Within DFT (PBEsol), Ba3 S5 Sn1 Sr1 in Cm (remark: doubtful: the cell and its end members may not have kept one structure) is found to have an E$_{mix}$ (ref. Sr$_{4}$SnS$_{5}$ and Ba$_{4}$SnS$_{5}$, both I4/m) of 6.987 meV atom⁻¹.